First-principles data

[r2SCAN meta-GGA] cubic KBa₇Hf₄Ta₄O₂₄ (P-43m): V/N = 14 A^3/atom
[r2SCAN+rVV10] tetragonal sodium bismuth sulfide (I4₁/amd): V/N = 23 A^3/atom
[r2SCAN meta-GGA] trigonal Zr₅Hg₄C₄ (P-3m1): V/N = 17 A^3/atom
[r2SCAN+U] monoclinic Mo₃O₈ (P2₁): V/N = 17 A^3/atom